HfY$_3$N$_4$ (Cmmm) was studied in DFT (PBEsol), where its density of electronic states g(E) within roughly 0.2 eV on either side of the Fermi level equals 0.139 states/eV per atom.
V$_3$TiC$_3$ (R3m) was studied in rMS-RPBEl, where its density of electronic states g(E) within roughly 0.2 eV on either side of the Fermi level equals 0.679 states/eV per atom.
Within MS-PBEl, Ni3B2 (Immm) (+2% uniaxial strain along [001]) is found to have a density of electronic states g(E) within roughly 0.2 eV on either side of the Fermi level of 0.333 states/eV per atom.
Within mBEEF, ZnSc$_2$YN (P4/mmm) is found to have a density of electronic states g(E) within roughly 0.2 eV on either side of the Fermi level of 0.664 states/eV per atom.
D022 niobium trialuminide (I4/mmm) (+0.75% shear strain between [100] and [001]) was studied in HSE06 hybrid DFT, where its density of electronic states g(E) within roughly 0.2 eV on either side of the Fermi level equals 0.118 states/eV per atom, its strain energy E$_s$ equals 0.317 meV per atom and its shear stress component equals 0.863 GPa.
Sn$_2$CoNiSr (P4/nmm) was studied in r2SCAN meta-GGA, where its density of electronic states g(E) within roughly 0.2 eV on either side of the Fermi level equals 0.847 states/eV per atom.
Within r2SCAN meta-GGA, Ga$_4$P$_3$N (Pm$\bar{3}$m) (remark: doubtful) is found to have a density of electronic states g(E) within roughly 0.2 eV on either side of the Fermi level of 0.421 states/eV per atom.
Ti$_2$FeSi$_2$ (C2/m) (-3% biaxial strain in the (001) plane) was studied in HSE06 hybrid DFT, where its density of electronic states g(E) within roughly 0.2 eV on either side of the Fermi level equals 0.265 states/eV per atom.